formula; space group; case; theory; result
orthorhombic WMo3Se6Te2; Imm2, orthorhombic; neutral O interstitial defect (O_i), 24-atom cell; PBE0; "calculated maximum gap around the Fermi energy 1.582 eV; calculated E_gap (HOMO-LUMO) 1.582 eV"
monoclinic Nb2W2S5Se3; Pm, monoclinic; Se-site Sb (SbSe) (site 1 of 3), 1 in 6; r2SCAN+D3(BJ); substitution energy 2.2 eV